Formula & Symmetry & Case & Theory & WF [eV] & measured \\
\hline
SrFeCoGe2 & I-4m2 & (101) surface, ending in half a plane of Sr over Co & DFT (r2SCAN) & 2.44 & - \\
L12 Ni$_{3}$Ge(100) surface & - & NiGe termination above 2 Ni & DFT (r2SCAN) & 4.49 & - \\
Ca1 Ge2 Ir2(001) surface & I4/mmm, no. 139 & Ca termination above Ge & DFT (r2SCAN) & 2.27 & - \\
Mo9 Se11(10$\bar{1}$1) surface & P6$_{3}$/m, no. 176 & Se (out of MoSe) termination above Se, Mo (out of MoSe) and 2 Se & DFT (r2SCAN) & 5.51 & - \\
La5 O7 S6 V3(010) surface & Pmmn, no. 59 & LaVOS$_{2}$ termination above O & DFT (r2SCAN) & 3.85 & - \\
Sr2Zn4AlSi3 & P-4m2 & (001) surface, ending in Zn over AlSi & DFT (r2SCAN) & 3.69 & - \\
Ge2 Pt3(001) surface & Pnma, no. 62 & 2 Ge (out of Pt$_{4}$Ge$_{4}$) termination above Pt, Pt$_{4}$Ge$_{2}$ (out of Pt$_{4}$Ge$_{4}$) and Pt & DFT (r2SCAN) & 4.77 & - \\
C15 GdIr$_{2}$(110) surface & - & Ir termination above GdIr & DFT (r2SCAN) & 4.41 & - \\
rhombohedral antimony(0001) surface & R$\bar{3}$m, no. 166 & Sb termination above Sb & r2SCAN+rVV10 & 4.29 & Sb (R-3m): work function = 4.55 eV (polycrystal, preferred literature value) \\
In8 Rh1 U2(100) surface & P4/mmm, no. 123 & U$_{2}$RhIn$_{3}$ termination above 5 In & DFT (r2SCAN) & 3.67 & - \\
Y3Ge5 & Fdd2 & (031) surface, ending in half a plane of Ge over Ge and Ge & DFT (r2SCAN) & 3.99 & - \\
Cr5B2P & I4/mcm & (001) surface, ending in P over 2 Cr & DFT (r2SCAN) & 4.93 & - \\
La2CuAl7 & P4mm & (112) surface, ending in Al over Al and La2Al4 & DFT (r2SCAN) & 4.07 & - \\
Al8 C3 N4(10$\bar{1}$1) surface & R$\bar{3}$m, no. 166 & Al termination above N, Al, C, Al, N, Al and C & DFT (r2SCAN) & 3.32 & - \\
Ir1 Si1 Y1(001) surface & Pnma, no. 62 & Y termination above Si & DFT (r2SCAN) & 2.58 & - \\
Ca3Au2Ga4 & C2/m & (100) surface, ending in Ga over Ga & DFT (r2SCAN) & 3.60 & - \\
C2 Nb1 Zr1(10$\bar{1}$4) surface & R$\bar{3}$m, no. 166 & C2 Nb1 Zr1 termination above C2 Nb1 Zr1 & DFT (r2SCAN) & 3.53 & - \\
perovskite-type PrRh$_{3}$B(100) surface & - & Rh$_{2}$B termination above PrRh & DFT (r2SCAN) & 5.25 & - \\
Ag3 P7 Sn1(100) surface & P2$_{1}$/m, no. 11 & Ag$_{2}$Sn termination above 3 P & DFT (r2SCAN) & 4.92 & - \\
As2 Sc5 Se1(010) surface & Pnma, no. 62 & As termination above Sc & DFT (r2SCAN) & 3.68 & - \\
Ga1 Ni1 Y1(100) surface & Pnma, no. 62 & Ga termination above Ni & DFT (r2SCAN) & 4.43 & - \\
Sc5BSe4 & I4/m & (101) surface, ending in Sc over Se & DFT (r2SCAN) & 2.93 & - \\
Sr2ZnAl3 & Cm & (001) surface, ending in Sr over Zn & DFT (r2SCAN) & 2.21 & - \\
LaMnCoGe2 & I-4m2 & (001) surface, ending in half a plane of La over Ge & DFT (r2SCAN) & 2.11 & - \\